{"formula": "substrate-free Hf₀.₅Zr₀.₅O₂ film with a thickness of 6 cation layers, cut parallel to the (001) plane of the polar Pca21 crystal", "case": "polarization along the c axis, alternating Hf/Zr layers, per 26 Å² surface cell: 1 adsorbed H₂O per side, 1 H⁺ moved from the positive to the negative side", "xc": "one-shot HSE06 on r²SCAN+rVV10 orbitals and geometries", "remark": "not checked against measurements; sensitive to the arrangement of H; the k-mesh can miss a band edge", "ionization energy I at the face with positive polarization charge [eV]": 7.67, "ionisation potential at the negatively polarised face [eV]": 6.57, "E_ea (positively polarised face) [eV]": 2.20, "P− surface electron affinity [eV]": 1.11, "calculated band gap (counting any surface states) [eV]": 5.47}
{"formula": "single Cu adatom on the Ta_0.75Ag_0.25 top layer of Ta(110)", "xc": "transition-state theory on r²SCAN+rVV10", "remark": "not checked against measurements; the added element's arrangement is assumed", "adatom hop rate per path along the easy diffusion direction at 25 °C [s⁻¹]": 190, "adatom hop rate per path along the easy diffusion direction at 100 °C [s⁻¹]": 20000, "adatom hop rate per path along the easy diffusion direction at 250 °C [s⁻¹]": 3.8e+06, "adatom hop rate per path along the easy diffusion direction at 400 °C [s⁻¹]": 7e+07}
{"formula": "alpha-alumina", "sg": "R3̄c, #167", "case": "Cu on the Al site, charge +1, spin 1/2, about C1 symmetry, nucleus: O with 3 Al at 1.87 to 1.99 Å and 1 Cu at 1.96 Å, 1.96 Å from the atom with the most spin", "xc": "HSE", "a_iso(¹⁷O) [MHz]": -32.9, "axial component of the ¹⁷O hyperfine tensor, (A∥ − A_iso)/2 [MHz]": -21.1, "¹⁷O NQCC [MHz]": -5.07, "asymmetry parameter η": 0.56, "spin density integrated over the atom's Voronoi cell [electrons]": 0.117, "s contribution to the site's PAW-sphere spin magnetisation [electrons]": 0.005}
{"formula": "amorphous Si₂N₂O with 1.7 NH₂/nm², 3.4 OH/nm² and 3.4 NH/nm²", "case": "band of the N-H stretch of hydrogen-bonded NH bonded to two Si (mixed with the O-H stretch of hydrogen-bonded OH bonded to Si; the higher in wavenumber of 2 such; one mode per cell), computational cell 1.2 nm² in area", "xc": "r²SCAN+rVV10", "remark": "one small patch, and a learned potential made the glass", "average bond length for the stretching mode [Å]": 1.009, "longitudinal interatomic force constant (Cartesian IFC) of the bond [eV/Å²]": 42.1, "share of the assigned vibration in the band [%]": 64, "H···O H-bond distance [Å]": 2.03}
{"formula": "non-crystalline Ga-Zn oxide of metal composition Ga:Zn = 2:1", "case": "Ga atom (neighbours O at 1.79, 1.84 and 1.85 Å; H at 1.60 Å; nearest metal Ga at 2.83 Å; 1.6 Å from the defect) at interstitial H (charge -1; as H on metal; nearest metals Ga at 1.6 Å, Zn at 1.8 Å, Ga at 2.9 Å, Ga at 3.2 Å and Zn at 3.2 Å)", "xc": "LAK on r²SCAN geometries", "remark": "such values missed their lab check; a learned potential made the glass; usually not the lowest form at this charge; includes a lasting rearrangement of the glass", "gallium-71 quadrupolar coupling C_Q [MHz]": -9.6, "electric field gradient asymmetry parameter": 0.56}
{"formula": "α-PbO2-type TiO2 with 4 Al for Ti and 2 O vacancies in 16 formula units", "case": "most stable of the configurations tested, unstressed P1̄ structure", "xc": "r²SCAN+rVV10", "remark": "not checked against measurements; the α-PbO2-type cell's phonons weren't tested", "min(a, b, c) [Å]": 4.543, "second-largest lattice parameter [Å]": 4.868, "max(a, b, c) [Å]": 5.500, "cell volume divided by the number of formula units [Å^3]": 30.32, "largest atomic shift from an ideal position [Å]": 0.49}
{"formula": "isolated Au atom on defective free-standing ML 1H-WS₂ (one V_S, upper S sublayer)", "case": "at the site where it settles coming from above", "xc": "r²SCAN+rVV10", "Au Bader charge [e]": -0.25, "local magnetic moment on the Au atom from Hirshfeld partitioning [μ_B]": 0.12, "net magnetic moment (spin) [μ_B]": 1, "shortest Au–W interatomic distance [Å]": 2.69}
{"formula": "V_O with 2 added F near the a-HfO₂/a-In₂O₃ interface", "case": "6.5 Å into the a-In₂O₃ from interface 1", "xc": "HISS", "remark": "one site in one model; a lower structure may be missing; not checked against measurements", "reaction energy of passivation with F₂ as the atomic reservoir, E_F at midgap of amorphous In₂O₃ (negative if exothermic) [eV]": -5.35, "passivation reaction energy (negative if exothermic) from 2 HF, releasing H₂, Fermi level at mid-gap of amorphous In₂O₃ [eV]": 0.73}
{"formula": "aqueous [Ti(C7H5O2)(OH)3(H2O)2]", "case": "distorted octahedral, singlet, ligand bound by 1 carboxyl O; ligand, in any protonation state: benzoate", "xc": "B3LYP-D4/C-PCM with no outer waters", "Ti-O(carboxy) bond length [Å]": 2.018, "minimum Ti–OH bond distance [Å]": 1.826, "longest Ti–O(hydroxo) distance [Å]": 1.846, "shortest titanium–water bond length [Å]": 2.196, "Ti–H2O bond length (max) [Å]": 2.324}
{"formula": "TiN(111), with a full layer of O in the places of the next N, and H on one O in three", "case": "reaction O-H* + CoCp2 → O-Co(C5H5)* + CpH (CoCp2 = bis(cyclopentadienyl)cobalt), 0.93 nm² cell", "xc": "rev-vdW-DF2//r²SCAN+rVV10", "remark": "not checked against measurements", "overall energy change of reaction from isolated reactants to isolated products [eV]": 0.26, "annealed-surface reaction energy, separated reactants to separated products [eV]": 0.57}
{"formula": "amorphous InGaZnO₄ cooled from the melt at 270 K/ps", "case": "O atom (bonded to 1 In, 1 Ga and 2 Zn at 1.84 to 2.18 Å), pristine, quenched model 4", "xc": "r²SCAN", "remark": "such values missed their lab check; a learned potential made the glass; the sign means little, as η is near 1", "¹⁷O quadrupolar coupling constant C_Q [MHz]": 2.52, "electric field gradient asymmetry parameter": 0.91}
{"formula": "missing oxygen atom in amorphous In-Ga-Zn oxide with In, Ga and Zn in the atomic ratio 3:2:1", "case": "sample #8, 174 atoms", "xc": "DD-PBE0", "remark": "a learned potential made the glass; not checked against measurements", "E_m (long-range, from the deepest site), q = +2 [eV]": 1.40}
{"formula": "gaseous RuH2(CO)4⁻", "case": "doublet, anion of: tetracarbonyldihydridoruthenium", "xc": "ωB97X-D3(BJ)", "C-Ru-H bond angle (min.) [°]": 82, "largest C–Ru–H bond angle [°]": 169, "∠H–Ru–H [°]": 80}
{"formula": "2H-WSe2", "sg": "P63/mmc", "case": "interstitial O", "xc": "r²SCAN+rVV10 with HSE06 band edges", "remark": "a further charge may be stable; a lower state may be missing", "only stable charge state [e]": 0.00}
{"formula": "wurtzite-structure AlN containing 8.33 at.% calcium and 8.33 at.% hafnium relative to total cations", "case": "(0001) growth plane, -2% biaxial strain, disorder represented by a single quasi-random Al₄₀Ca₄Hf₄N₄₈ supercell", "xc": "r²SCAN+rVV10", "CN_eff(Al)": 3.9, "average first-shell bond length of Al [Å]": 1.884, "CN_eff(Ca)": 4.0, "average first-shell bond length of Ca [Å]": 2.229, "CN_eff(Hf)": 4.1, "average first-shell bond length of Hf [Å]": 2.036}
{"formula": "gaseous SH(OMe)", "case": "name: hydrido(methoxo)sulfur", "xc": "binary-encounter-Bethe (BEB) theory on Hartree-Fock orbitals with an ωB97M-V threshold", "remark": "not checked against measurements", "total electron ionization (EI) cross-section maximum [Å²]": 7.96, "incident electron energy at maximum ionization cross section [eV]": 76}